- 2H-AlN, tungsten on the aluminum site, charge +1, 2 unpaired electrons, no free-carrier scattering, averaged over directions: r2SCAN + T-matrix and Boltzmann transport (remark: this method missed its lab check on dopants that give free carriers; the defect's scattering is probably a little low; leaves out scattering by the defect's spin or reorientation) defect concentration nd that lowers κL by 10% at room temperature 1.4e+18 per cm³, defect concentration nd that lowers κL by 50% at room temperature 3.3e+19 per cm³
- diamond cubic Si, substitutional tin, neutral: PBEsol (partly with r2SCAN force constants) + T-matrix and Boltzmann transport (remark: the same calculation in r2SCAN missed its lab check) defect concentration nd that lowers κL by 10% at room temperature 3.5e+18 per cm³, defect concentration nd that lowers κL by 50% at room temperature 9.2e+19 per cm³
- β-Si₃N₄ (P6₃/m, No. 176), aluminum on the silicon site, charge -1, no free-carrier scattering, averaged over directions: PBEsol (partly with r2SCAN force constants) + T-matrix and Boltzmann transport (remark: the same calculation in r2SCAN missed its lab check on dopants that give free carriers; the defect's scattering is probably a little low; this method makes the pure crystal's conductivity far too high; a defect's relative effect may be much too large) defect concentration nd that lowers κL by 10% at room temperature 4e+19 per cm³, defect concentration nd that lowers κL by 50% at room temperature 6.7e+20 per cm³
- c-In₂O₃, arsenic in an interstitial position, charge +3, no free-carrier scattering: r2SCAN + T-matrix and Boltzmann transport (remark: this method missed its lab check on dopants that give free carriers; the defect's scattering is probably a little low; rough, as an atom is too loosely held to be harmonic) defect concentration nd that lowers κL by 10% at room temperature 2.8e+18 per cm³, defect concentration nd that lowers κL by 50% at room temperature 4.9e+19 per cm³
- 4H-SiC, boron in an interstitial position, 4H polytype, charge +3, no free-carrier scattering, averaged over directions: r2SCAN + T-matrix and Boltzmann transport (remark: this method missed its lab check on dopants that give free carriers; the defect's scattering is probably a little low) defect concentration nd that lowers κL by 10% at room temperature 1.7e+19 per cm³, defect concentration nd that lowers κL by 50% at room temperature 5.6e+20 per cm³
- tetragonal GeO₂, fluorine on the oxygen site, charge +1, no free-carrier scattering, averaged over directions: PBEsol (partly with r2SCAN force constants) + T-matrix and Boltzmann transport (remark: the same calculation in r2SCAN missed its lab check on dopants that give free carriers; the defect's scattering is probably a little low) defect concentration nd that lowers κL by 10% at room temperature 1.2e+20 per cm³
- zinc-blende GaSb, aluminum on the gallium site, neutral: PBEsol (partly with r2SCAN force constants) + T-matrix and Boltzmann transport (remark: the same calculation in r2SCAN missed its lab check; the host's gap nearly or wholly closes in this functional) defect concentration nd that lowers κL by 10% at room temperature 9.5e+19 per cm³
- wurtzite ZnO (P63mc), interstitial F, charge -1, no free-carrier scattering, averaged over directions: r2SCAN + T-matrix and Boltzmann transport (remark: this method missed its lab check on dopants that give free carriers; the defect's scattering is probably a little low) defect concentration nd that lowers κL by 10% at room temperature 3.3e+19 per cm³, defect concentration nd that lowers κL by 50% at room temperature 4.2e+20 per cm³